First-principles data

r2SCAN+rVV10 run on clean (0001) facet of Ru, reaction NH3 → NH2* + H*, 1.01 nm² cell finished: N-H distance at the transition state (a bond that the reaction breaks) = 1.41 Å, lower bound on the transition state's imaginary frequency = 1248 cm-1, zero-point correction to the transition-state energy (relative to the separated reactants) = -0.07 eV